An O atom (bonded to 1 In and 2 Ga at 1.86 to 2.06 Å) in amorphous oxide with a metal composition of In:Ga:Zn = 1:2:1 (melt-quench model no. 4, without defects) was studied in LAK on r2SCAN geometries (remark: such values missed their lab check; a learned potential made the glass), where its quadrupole coupling C_Q of ¹⁷O equals 3.98 MHz. An O atom (bonded to 2 In, 1 Ga and 1 Zn; 3.21 Å from the defect) at an O vacancy (charge 0; the missing O was bonded to 1 In, 1 Ga and 1 Zn; nearest metals In at 1.8 Å, Zn at 1.9 Å, Ga at 2.3 Å, In at 2.9 Å and In at 3.5 Å) in InGaZnO₄ (amorphous) was studied in LAK on r2SCAN geometries (remark: such values missed their lab check; a learned potential made the glass), where its quadrupole coupling C_Q of ¹⁷O equals -2.55 MHz. An O atom (bonded to 4 In; 3.08 Å from the defect) at an O vacancy holding two H (charge +2; as one H on metal and a hydroxyl; the missing O was bonded to 3 In and 1 Zn; nearest metals Zn at 1.8 Å, In at 2.1 Å, In at 2.4 Å, In at 2.4 Å and Ga at 3.8 Å) in amorphous In-Ga-Zn oxide (In:Ga:Zn = 2:1:1) was studied in HSE06 on r2SCAN geometries (remark: such values missed their lab check; a learned potential made the glass), where its quadrupole coupling C_Q of ¹⁷O equals -2.92 MHz. Within LAK on r2SCAN geometries, an O atom (bonded to 1 In and 4 Zn; 2.64 Å from the defect) at an O vacancy holding one H (charge -1; as H on metal; the missing O was bonded to 2 In and 2 Zn; nearest metals Zn at 1.8 Å, In at 2.0 Å, In at 2.3 Å, Zn at 2.4 Å and Zn at 3.3 Å) in indium zinc oxide (amorphous, 1 In per 3 Zn) (remark: such values missed their lab check; a learned potential made the glass; it may ionize in a larger cell; metals trap two of the electrons, and in HSE06 such forms are almost never as stable as charge +1) is found to have a quadrupole coupling C_Q of ¹⁷O of -2.92 MHz. Within HSE06 on r2SCAN geometries, an O atom (bonded to 2 In and 2 Zn; 3.06 Å from the defect) at an O vacancy holding one H (charge +1; as H on metal; the missing O was bonded to 3 In and 1 Ga; nearest metals In at 2.0 Å, In at 2.2 Å, In at 2.3 Å, Ga at 2.8 Å and Zn at 3.2 Å) in amorphous oxide with a metal composition of In:Ga:Zn = 3:1:2 (remark: such values missed their lab check; a learned potential made the glass) is found to have a quadrupole coupling C_Q of ¹⁷O of 1.69 MHz. An O atom (bonded to 2 Ga and 1 Zn at 1.82 to 2.00 Å) in amorphous oxide with a metal composition of In:Ga:Zn = 1:3:2 (melt-quench model no. 3, without defects) was studied in r2SCAN (remark: such values missed their lab check; a learned potential made the glass), where its quadrupole coupling C_Q of ¹⁷O equals 4.82 MHz and its field-gradient asymmetry η equals 0.77. An O atom (bonded to 4 In; 3.06 Å from the defect) at an O vacancy (charge 0; the missing O was bonded to 1 In and 2 Ga; nearest metals Ga at 1.6 Å, In at 1.6 Å, Ga at 2.7 Å, Ga at 3.0 Å and In at 3.2 Å) in indium gallium oxide (amorphous, 1 In per 1 Ga) was studied in LAK on r2SCAN geometries (remark: such values missed their lab check; a learned potential made the glass), where its quadrupole coupling C_Q of ¹⁷O equals 1.37 MHz. Within LAK on r2SCAN geometries, an O atom (bonded to 4 In; to 3 In without the defect; 2.42 Å from the defect) at interstitial H (charge -1; as H on metal; nearest metals In at 1.8 Å, In at 2.0 Å, In at 2.4 Å, In at 3.2 Å and In at 3.6 Å) in amorphous oxide with a metal composition of In:Ga:Zn = 4:1:1 (remark: such values missed their lab check; a learned potential made the glass; the structure isn't a minimum in HSE06; usually not the lowest form at this charge; includes a lasting rearrangement of the glass) is found to have a quadrupole coupling C_Q of ¹⁷O of 2.62 MHz. Within r2SCAN with semicore states, an O atom (bonded to 1 In and 3 Zn at 1.92 to 2.21 Å) in indium zinc oxide (amorphous, 1 In per 1 Zn) (melt-quench model no. 4, without defects) (remark: such values missed their lab check; a learned potential made the glass) is found to have a quadrupole coupling C_Q of ¹⁷O of 2.73 MHz. An O atom (bonded to 2 Ga and 1 Zn; 3.83 Å from the defect) at an O vacancy holding two H (charge 0; as two H on metals; the missing O was bonded to 2 In and 2 Zn; nearest metals Zn at 2.1 Å, Zn at 2.2 Å, In at 2.2 Å, In at 2.5 Å and Zn at 3.5 Å) in amorphous oxide with a metal composition of In:Ga:Zn = 1:1:2 was studied in r2SCAN (remark: such values missed their lab check; a learned potential made the glass), where its quadrupole coupling C_Q of ¹⁷O equals 6.01 MHz and its field-gradient asymmetry η equals 0.35. Within HSE06 on r2SCAN geometries, an O atom (bonded to 3 In; 2.51 Å from the defect) (the higher in coupling of 2 such) at an O vacancy holding two H (charge 0; as two H on metals; the missing O was bonded to 3 In; nearest metals In at 1.7 Å, In at 2.3 Å, In at 2.3 Å, In at 3.1 Å and In at 3.6 Å) in amorphous oxide with a metal composition of In:Ga:Zn = 10:1:1 (remark: such values missed their lab check; a learned potential made the glass) is found to have a quadrupole coupling C_Q of ¹⁷O of 5.12 MHz. An O atom (bonded to 2 In and 2 Zn; 3.41 Å from the defect) at interstitial H (charge -1; as H on metal; nearest metals Zn at 1.5 Å, Zn at 1.9 Å, Zn at 2.3 Å, In at 2.7 Å and Zn at 3.3 Å) in amorphous oxide with a metal composition of In:Ga:Zn = 2:1:2 was studied in HSE06 on r2SCAN geometries (remark: such values missed their lab check; a learned potential made the glass; usually not the lowest form at this charge; includes a lasting rearrangement of the glass), where its quadrupole coupling C_Q of ¹⁷O equals -1.55 MHz. An O atom (bonded to 4 In; 2.54 Å from the defect) at an O vacancy holding one H (charge +1; as H on metal; the missing O was bonded to 3 In and 1 Zn; nearest metals Zn at 1.8 Å, In at 2.2 Å, In at 2.3 Å, In at 2.5 Å and In at 3.6 Å) in amorphous oxide with a metal composition of In:Ga:Zn = 5:1:3 was studied in r2SCAN (remark: such values missed their lab check; a learned potential made the glass), where its quadrupole coupling C_Q of ¹⁷O equals 2.60 MHz and its field-gradient asymmetry η equals 0.88.